Simulation summary

Q: What does HSE06 give for Nb1 O4 Sc1 [No. 216]?
A: The formation energy from the elements is -3.14 eV atom⁻¹.

Q: What does SOGGA give for Au2 Ca1 Sb2 Sr3 [No. 115] (remark: doubtful)?
A: The electron effective mass m* is 0.13 m_0.